BNbO₄ (space group F4̄3m), (110) surface, 8.1 Å thick film | LDA (remark: doubtful: it includes the strain energy of another functional's geometry) | γ_surf 2.33 J/m²